We ran LDA on Se incorporated on the P sublattice (Se_{P}) (site 3 of 3) in monoclinic In2NP (space group No. 8) (1 in every 9 substituted) (remark: doubtful: it includes the strain energy of another functional's geometry) and found that its substitution energy is -0.44 eV.